crystal  space group  case  method  upper cut-off frequency enclosing 50% of the integrated spectral thermal conductivity κ(ω) [cm-1]  upper cut-off frequency enclosing 90% of the integrated spectral thermal conductivity κ(ω) [cm-1]
Cd$_2$Te$_3$Zn  Cc, #9  300 K  r2SCAN+rVV10  23  63
MgBeSe2  I-42d  at 600 K  r²SCAN  60  136
Ba2Pd(PO4)2  C2/m  at 300 K  r²SCAN  47  144
B$_6$CrO$_{18}$ScSr$_6$  R-3, #148  600 K  r2SCAN+U  59  196
manganese monoboride (MnB)  Cmcm, #63  600 K  r²SCAN  163  244
PPrS$_4$  I4$_1$/acd, #142  300 K  r²SCAN  31  62
hexagonal gadolinia  -  600 K  r²SCAN  74  367
KLaP$_2$S$_6$  P2$_1$/c, #14  300 K  r²SCAN  32  63